Calculated properties

Compound; System; Method; Remark; Stable charge across the gap of Si0.75Ge0.25 [e]
SiO2 on Si0.75Ge0.25(001) strained to Si; Si dangling bond (backed by two Si and one Ge, a model of the Pb1 centre) with added SH near the interface, 1.0 Å into the Si0.75Ge0.25 from interface 1; DFT-HSE06; "one site in one model; shallow levels aren't counted; a lower structure may be missing; the passivant also bonds to other atoms; its depth differs with its charge"; 0.00